First-principles data

3R-MoSe2 in R3m, +2% biaxial strain in the (0001) plane; GW (G0W0 from PBE); theoretical lowest direct bandgap: 1.770 eV [expt.: unstrained MoSe2 (2H, P63/mmc): smallest direct gap = 1.6 eV]
rhombohedral ordered Al0.6Ga0.4As0.6Sb0.4 in R3m, no. 160; DFT-PBE; theoretical energy band gap: 0.0 eV
tetragonal ordered Hf0.5Zr0.25Ti0.25S2 in I-42m, no. 121; DFT-PBEsol; formation energy from the elements: -1.3 eV/atom
cubic Fe3Mn in Pm-3m, no. 221; DFT-r2SCAN; total magnetic moment per atom: 3.0 μ_B/atom